DFT results

When the ligand transfer F* + TaCl5 → Cl* + TaFCl4, which hands Cl to a top Al atom (originally bonded to 3 O and 3 F) on fluorinated α-Al2O3(0001), with 15.3 F per nm² (1.37 nm² cell) is calculated with r2SCAN+rVV10 (remark: a surface atom is also pulled from its site; the product has a lower form), the equilibrium length of the newly formed Cl-Al bond in the optimized product structure is 2.05 Å.

When the ligand transfer F* + BCl3 → Cl* + BFCl2, which hands Cl to the added Al atom (originally bonded to 5 F; already with 1 Cl in place of as many F) on α-AlF3(01-12) plus one AlF3 unit (A = 1.92 nm² per surface cell) is calculated with r2SCAN+rVV10, the equilibrium length of the newly formed Cl-Al bond in the optimized product structure is 2.38 Å.